Computed values

rutile SnO2 (P42/mnm), interstitial Ga, in the lowest form on its migration path | PBEsol (remark: not checked against measurements) | lowest diagonal component of the elastic dipole tensor in its principal axes, for charge state +3 and a Fermi level at the valence band edge (positive if it swells the crystal) 6.3 eV | P2 (principal elastic dipole components ordered P1 ≤ P2 ≤ P3, positive = expansive), q = +3, EF = E_VBM 9.0 eV | highest principal component of the elastic dipole tensor, P_max (charge state +3, Fermi level at the valence band maximum, positive for expansion of the host) 16.5 eV
a free-standing (100) film of 6 cation layers cut from polar orthorhombic (Pca21) Hf0.5Zr0.5O2, polar axis c, Hf and Zr in alternate planes, at -1.5% biaxial strain, bare | one-shot HSE06 on r2SCAN+rVV10 orbitals and geometries (remark: not checked against measurements; the k-mesh can miss a band edge) | ionisation energy of the positively polarised face 8.31 eV | ionization energy (IE) at the face with negative polarization charge 8.51 eV | P+ surface electron affinity 3.10 eV | P− surface electron affinity 3.29 eV | theoretical Eg (counting any surface states) 5.21 eV
GaP (F-43m, No. 216), intrinsic stacking fault on (111), in a short supercell | r2SCAN | excess volume per unit fault area, ΔV/A 0.032 Å
silyl-transfer reaction CuCl + Si2H6 → Cu(SiH3) + SiH3Cl in the gas phase | ωB97X-D3(BJ) | length of the new copper–silicon bond in the first reaction product 2.25 Å | Mayer bond order (MBO) of the newly formed Cu–Si bond in the first product 1.07 | Cu Hirshfeld charge (first product) 0.23 e | length of the new silicon–chlorine bond in the second reaction product 2.05 Å | Si-Cl Mayer BO (bond formed, product 2) 1.13 | partial atomic charge of silicon in the second product (Hirshfeld method) 0.34 e
gas-phase dissociative ionization e⁻ + Ni(EtCp)(OH) → Ni(EtCp)⁺ + OH + 2 e⁻ | r2SCAN-D4//ωB97X-D3(BJ) (remark: not checked against measurements; a ground state's spin is unsure) | thermochemical reaction threshold ΔE(0 K) 10.74 eV
adsorbed Cu5 cluster on an α-cristobalite SiO2(101) slab with areal densities of 2.4 nm⁻² for OSi(CH3)3 and 2.4 nm⁻² for OH, unreacted with the surface | r2SCAN+rVV10 (remark: this method missed its lab check; may include a change of the surface itself; an atom lies within the surface; the flat form isn't level) | energy of the heaped or upright form less the flat-lying form -1.20 eV
gas-phase dissociative ionization e⁻ + Zn(OH)(hfac) → Zn(hfac)⁺ + OH + 2 e⁻, hfac: hexafluoroacetylacetonato | r2SCAN-D4//ωB97X-D3(BJ) (remark: not checked against measurements) | thermochemical reaction threshold ΔE(0 K) 11.96 eV
reaction of the silicon oxynitride model cluster Si(NH2)3-OSiH3 with aqueous HF2⁻ to break the Si–O bond, 3 further explicit waters, etchant at 1 mol/L, an alternative to the lowest path found, associative path | PBE0-D3(BJ)/SMD//B3LYP-D4 (remark: this method missed its lab check) | ΔG‡ at 25 °C (maximum rise in G from the reactants or any prior minimum) 87.1 kJ/mol
bare hexagonal La2O3(0001), Si atom (in C3H9Si; bonded to 3 C, and to O of the surface) of the adsorbed product of the step SiMe3(NMe2) → SiMe3* + NMe2*, coverage 0.83 per nm² | HSE06 ΔSCF on r2SCAN+rVV10 geometries (remark: its lab check passed, but had no case like this; the product may have lower forms; a little less sure, as it converged slowly) | Si 2p3/2 XPS peak position on a binding-energy scale zeroed at the adsorbate-free surface's vacuum level and calibrated with one measured line 105.48 eV
third transition state in the aqueous cleavage of the In-O bond of [In(OH)3-OSi(OH)3]⁻ (a cluster model of a silicate of In) by H3PO4, 3 further explicit waters, etchant at 1 mol/L, a path on which the metal first binds the new group; at this point: In-O breaks | ωB97M-V/SMD//B3LYP-D4 | bond order (Wiberg) of the In–O linkage to the departing fragment 0.06 | charge of the central In in Knizia's intrinsic atomic orbital scheme 1.58 e | IAO charge on the leaving O -0.92 e
the aqueous cleavage of the Si-Cl bond of Si(SiH3)3-Cl (a cluster model of silicon after a halogen's etch) by HF, 3 further explicit waters, etchant at 1 mol/L, associative path | ωB97M-V/C-PCM//B3LYP-D4 (remark: this method missed its lab check; rough, as its top isn't a saddle; a lower path may exist) | ΔG‡ at 25 °C (maximum rise in G from the reactants or any prior minimum) 64.0 kJ/mol | log10(k_Eyring/s⁻¹) per bond at 25 °C with 1 mol/L etchant 1.6
the gas-phase dissociative ionization e⁻ + HfMeF3 → HfF3⁺ + CH3 + 2 e⁻ | B2GP-PLYP-D3(BJ)//ωB97X-D3(BJ) (remark: not checked against measurements) | thermochemical reaction threshold ΔE(0 K) 11.46 eV
amorphous Ta2O5, one He atom, at one cell's bottleneck, in a ring of 5 Ta and 5 O atoms, centred 1.8 Å from the nearest atom of the undisturbed glass, closest contact He to O 2.06 Å | rev-vdW-DF2 on r2SCAN+rVV10 geometries (remark: not checked against measurements; a learned potential made the glass; the barrier is only a lower bound for its path) | permeation energy barrier ΔE_perm (top of the easiest pathway through the glass, with the free gas as zero) 1.15 eV | migration energy Em (deepest site to the peak of the lowest-barrier path across the glass) 1.09 eV
(1,3-cyclohexadiene)(methylcyclopentadienyl)iridium adsorbed on bare Ir(111), coverage 0.98 per nm², intact | rev-vdW-DF2 (remark: partly dissociated, with a bond stretched by over 18%) | shortest interfacial Ir–Ir bond (adsorbate–surface) 2.65 Å
fluorosilicate glass (SiOF) with 7 atomic percent fluorine (model composition Si36F8O68), reaction Si-F + H2O → Si-OH + HF of one molecule with one Si-F bond, at one 1.58 Å bond picked for a low transition state, with the attacked Si bonded to 1 F and 3 O, and the leaving F to 1 Si | PBE0-D3(BJ) on r2SCAN+rVV10 geometries (remark: the glass is a bond-switching model) | theoretical zone-centre energy gap of the cell prior to the molecule's arrival 8.45 eV | theoretical Γ-point band gap of the supercell in the pre-reaction complex 8.06 eV | theoretical electronic gap of the cell at k = 0 in the transition state (TS) 8.43 eV | theoretical band gap Eg of the simulation cell (Γ point, product) 8.44 eV
Mg2Ir5GeB2 (P4/mbm, No. 127), r2SCAN structure | LAK | ballistic conductance per unit area across the (001) plane 0.368 ×10¹⁵ S/m² | ballistic conductance per unit area across the (100) plane 0.212 ×10¹⁵ S/m² | ballistic conductance per unit area across the (110) plane 0.201 ×10¹⁵ S/m² | ballistic conductance per unit area across the (101) plane 0.359 ×10¹⁵ S/m² | ballistic conductance per unit area across the (111) plane 0.351 ×10¹⁵ S/m²